Computed values

Compound; Symmetry; System; Method; Remark; Work function [eV]
Zn2NiFe; P4/mmm; (110) face, thickness t = 5.5 Å; r2SCAN; -; 4.46
PdCo6; I4/mmm; (100) face, thickness t = 5.1 Å; vdW-DF; doubtful: the cells may differ in a second way, such as a distortion that only some of them made, so their differences needn't come from the stated change; 4.30
Pd2La2Ca; P4/mbm; (101) face, thickness t = 12.7 Å; r2SCAN+SOC; -; 2.79
InPtSr; Pnma; (010) face, thickness t = 4.5 Å; r2SCAN; -; 2.22
Al2GaCa; Pnma; (001) face, thickness t = 16.9 Å; r2SCAN+rVV10; -; 3.81
Mg3CaSr2; -; (110)-oriented film, ~9 Å thick, indexed on the ordered crystal's axes, outermost Ca replaced by Ba; r2SCAN; -; 2.75
GaZr2; P63/mmc; (10-10) face, thickness t = 8.3 Å; r2SCAN+D3(BJ); -; 3.75
Pt4Pd3; Immm; (010) surface, 5.9 Å film; r2SCAN; -; 5.48
AgCu9; P4/m; (101) surface, 12.2 Å film; r2SCAN+D3(BJ); -; 4.37
Cu2Ni3Ru; P3m1; (11-20) face, thickness t = 3.8 Å; HSE06; doubtful; 4.16
YScAs; P4/nmm; (101) surface, 10.8 Å film; HISS; -; 2.78
Al3Pt2Sr2; C2/m; (100) face, thickness t = 9.7 Å; PBEsol; -; 3.06